Simulation summary

| crystal | case | functional | remark | result |
|---|---|---|---|---|
| thermal ALD of IrAl on Al/Ir-terminated IrAl(110) from Ir(EtCp)(cod), then AlI3, then H2 | doses: 10 Pa for 2 s then 100 Pa for 10 s then 100 Pa for 10 s, with 5 s purges, cod: 1,5-cyclooctadiene | a mean-field microkinetic model on r2SCAN+rVV10//rev-vdW-DF2 (worse than guessing on published processes) | this model missed its lab check; the model has no sink for the precursor's carbon, so any that stays limits growth; no growth of IrAl; that may be false, as this functional puts deposition too far uphill; not yet steady | net Al growth per cycle (200 °C) 0.011 atoms/nm²; net Ir growth per cycle (200 °C) 0.011 atoms/nm² |
| α-aluminum oxide | C interstitial defect, total magnetic moment 1 μB for q = +1 and 0 μB for q = 0, metastable configuration at q = +1 | HSE06 + one-dimensional multiphonon theory | one charge is never the lowest (negative U); depends on where the coupling is taken; such values missed their lab check badly, and real capture can be far faster | direct multiphonon capture cross-section at 300 K (hole capture at charge 0) 2e-22 cm²; direct multiphonon capture cross-section at 150 K (hole capture at charge 0) 1.5e-22 cm²; direct multiphonon capture cross-section at 450 K (hole capture at charge 0) 5.8e-22 cm²; direct multiphonon capture coefficient at 300 K (hole capture at charge 0) 1.6e-15 cm³/s; activation energy of the capture cross-section near 300 K (hole capture at charge 0) 0.04 eV |
| HfO₂, antipolar o-phase (Pbca), Sn on 3.12% of cation sites, 3.12% of O sites vacant and uncompensated | 0 GPa, Hf₃₁SnO₆₂ quasirandom supercell, single configuration | r2SCAN+rVV10 | - | volume per cation site 32.88 Å³ |
| a-HfO₂ (6.7 OH/nm²) | reaction MoO2Cl2 → MoO2Cl* + Cl* at a full inhibitor layer of butylphosphonic acid (bound by BuPO3H2 + OH* → PC4H10O3* + H2O; 3.3 per nm²), less one molecule per cell,, A = 1.19 nm² per cell | optB88-vdW//r2SCAN+rVV10 | not checked against measurements; one patch of a glass that a learned potential made | transition-state energy (relative to the separated reactants) -0.69 eV; activation barrier (from the adsorbed state) 0.38 eV; shift of the transition-state energy by the inhibitor (inhibited less uninhibited surface, each at its best site) 0.82 eV; reaction energy (from the separated reactants to the adsorbed products) -1.06 eV |